r²SCAN+rVV10 run on (0001)-oriented beta-Si3N4 with surface concentrations of 6.0 NH2/nm2 and 6.0 NH/nm2, reaction N-H* + N-Zr(NMe2)3* → (N)2Zr(NMe2)2* + HNMe2 (later ligand exchange; following N-H* + Zr(NMe2)4 → N-Zr(NMe2)3* + HNMe2; the grafted Zr is bonded to one NH and one NH2 of the surface), lateral cell size 1.50 nm² (remark: may be largely strain) finished: calculated gap of the thin slab with its surface states (after the step, with any gaseous product gone) = 3.44 eV
r²SCAN run on antipolar Pbca-ZrO2 with 3.12% of the host cations replaced by strontium and 3.12% by molybdenum, cell and ions relaxed to zero stress, single Zr30SrMoO64 SQS cell (remark: not checked against measurements) finished: energy relative to the polar Pca21 phase = -9.7 meV per formula unit
binary-encounter-Bethe (BEB) theory on G0W0 levels//ωB97X-D3(BJ) run on gaseous As(NHMe)3, name: tris(methylamino)arsine (remark: not checked against measurements) finished: electron energy at the peak of the ionization cross section = 72 eV
PBEsol at r²SCAN's lattice run on GaAs (gallium(III) arsenide), complex of arsenic-site oxygen and gallium-site silicon, q = +2, point group Cs finished: bond length O-Si (at the defect, 64-site cell, one k-point) = 1.645 Å